Computed values

Rb4IrO4 (C2/m) was studied in DFT (r2SCAN), where its mean atoms-in-molecules (AIM) charge on Rb equals 0.82 e, its mean atoms-in-molecules (AIM) charge on Ir equals 1.34 e and its mean atoms-in-molecules (AIM) charge on O equals -1.16 e.
Within DFT (r2SCAN), AgZnSn (#12) is found to have a mean atoms-in-molecules (AIM) charge on Ag of -0.23 e, a mean atoms-in-molecules (AIM) charge on Zn of 0.14 e and a mean atoms-in-molecules (AIM) charge on Sn of 0.09 e.
Pd6AgSb (#123) was studied in DFT (r2SCAN), where its mean atoms-in-molecules (AIM) charge on Pd equals -0.14 e, its mean atoms-in-molecules (AIM) charge on Ag equals 0.15 e and its mean atoms-in-molecules (AIM) charge on Sb equals 0.72 e.
GaRhF6 (#12) was studied in r²SCAN+rVV10, where its mean atoms-in-molecules (AIM) charge on Ga equals 2.21 e, its mean atoms-in-molecules (AIM) charge on Rh equals 1.72 e and its mean atoms-in-molecules (AIM) charge on F equals -0.66 e.
CaPdSb (#62) was studied in DFT (r2SCAN), where its mean atoms-in-molecules (AIM) charge on Ca equals 1.40 e, its mean atoms-in-molecules (AIM) charge on Pd equals -0.82 e and its mean atoms-in-molecules (AIM) charge on Sb equals -0.58 e.
Within DFT (r2SCAN), Hf3CoPd2Al3 (#189) is found to have a mean atoms-in-molecules (AIM) charge on Hf of 1.59 e, a mean atoms-in-molecules (AIM) charge on Co of -3.23 e, a mean atoms-in-molecules (AIM) charge on Pd of -2.52 e and a mean atoms-in-molecules (AIM) charge on Al of 1.16 e.
Mg2RuIrSn4 (#38) was studied in DFT (r2SCAN), where its mean atoms-in-molecules (AIM) charge on Mg equals 1.57 e, its mean atoms-in-molecules (AIM) charge on Ru equals -1.45 e, its mean atoms-in-molecules (AIM) charge on Ir equals -1.95 e and its mean atoms-in-molecules (AIM) charge on Sn equals 0.07 e.
Within DFT (r2SCAN), ordered LiBa0.5Sr0.5H3 (#225) is found to have a mean atoms-in-molecules (AIM) charge on Li of 0.86 e, a mean atoms-in-molecules (AIM) charge on Ba of 1.36 e, a mean atoms-in-molecules (AIM) charge on Sr of 1.51 e and a mean atoms-in-molecules (AIM) charge on H of -0.77 e.
Within r²SCAN+rVV10, Cs2LiCaCl5 (#36) is found to have a mean atoms-in-molecules (AIM) charge on Cs of 0.86 e, a mean atoms-in-molecules (AIM) charge on Li of 0.90 e, a mean atoms-in-molecules (AIM) charge on Ca of 1.60 e and a mean atoms-in-molecules (AIM) charge on Cl of -0.84 e.
Fr2Ni3S4 (#69) was studied in r²SCAN+rVV10, where its mean atoms-in-molecules (AIM) charge on Fr equals 0.80 e, its mean atoms-in-molecules (AIM) charge on Ni equals 0.49 e and its mean atoms-in-molecules (AIM) charge on S equals -0.77 e.
Within r²SCAN+rVV10, C6H8O2 (#12) is found to have a mean atoms-in-molecules (AIM) charge on C of 0.29 e, a mean atoms-in-molecules (AIM) charge on H of 0.05 e and a mean atoms-in-molecules (AIM) charge on O of -1.07 e.
Within r²SCAN+rVV10, C10H8Cl4N2Re (#7) is found to have a mean atoms-in-molecules (AIM) charge on N of -1.33 e, a mean atoms-in-molecules (AIM) charge on H of 0.12 e, a mean atoms-in-molecules (AIM) charge on Re of 1.92 e, a mean atoms-in-molecules (AIM) charge on C of 0.20 e and a mean atoms-in-molecules (AIM) charge on Cl of -0.56 e.
Within DFT (r2SCAN), LiBe4P3 (R-3m) is found to have a mean atoms-in-molecules (AIM) charge on Li of 0.90 e, a mean atoms-in-molecules (AIM) charge on Be of 1.62 e and a mean atoms-in-molecules (AIM) charge on P of -2.46 e.
Within DFT (r2SCAN), Ti2CuZn (#123) is found to have a mean atoms-in-molecules (AIM) charge on Ti of 1.17 e, a mean atoms-in-molecules (AIM) charge on Cu of -1.28 e and a mean atoms-in-molecules (AIM) charge on Zn of -1.07 e.
Sr6PdPt (#38) was studied in r²SCAN+rVV10, where its mean atoms-in-molecules (AIM) charge on Sr equals 0.82 e, its mean atoms-in-molecules (AIM) charge on Pd equals -2.39 e and its mean atoms-in-molecules (AIM) charge on Pt equals -2.55 e.
Ba(NH3)2Br2 (R-3m) was studied in r²SCAN+rVV10, where its mean atoms-in-molecules (AIM) charge on Ba equals 1.60 e, its mean atoms-in-molecules (AIM) charge on N equals -1.19 e, its mean atoms-in-molecules (AIM) charge on H equals 0.39 e and its mean atoms-in-molecules (AIM) charge on Br equals -0.78 e.